Simulation summary

compound & symmetry & system & method & remark & result \\
\hline
rhombohedral CoGeNiSi$_{3}$ & R3m & +1.6% uniaxial strain along [0001], other dimensions held & HSE06 & - & calculated bandgap energy 0.00 eV \\
orthorhombic intermetallic ScGa$_{2}$ & Cmcm & - & r2SCAN+D3(BJ) & - & near-Fermi-level density of states (DOS, window half-width ≈ 0.2 eV) 0.503 states/eV per atom \\
monoclinic Br$_{3}$ClCsInRb$_{2}$ & Pm & - & PBEsol & - & average ε$_{∞}$ 3.091; n$_{avg}$ (long-wavelength limit, mean over directions) 1.758 \\
orthorhombic gold copper antimonide AuCuSb$_{2}$ & Amm2 & - & r2SCAN+SOC & - & volume 23.1 Å³/atom \\
tetragonal CaN$_{4}$Si$_{2}$Zn & I-4 & - & r2SCAN+rVV10 & - & calculated bandgap energy 3.16 eV \\
rhombohedral sodium lithium phosphide NaLi$_{2}$P & R3m & - & PBEsol & doubtful & lowest optical-branch frequency at the BZ center (negative for an imaginary mode) 129.1 1/cm \\
Cu2HgSnSe2Te2 & Fmm2 & +1% uniaxial strain along [010], other dimensions held & SevenNet-0 (machine-learned potential) & without LO-TO splitting & top zone-centre optical mode 173 1/cm \\
monoclinic CaF$_{3}$H$_{3}$O$_{3}$Zn$_{2}$ & Cm & - & WC & doubtful: it includes the strain energy of another functional's geometry & heat of formation -2.00 eV/atom \\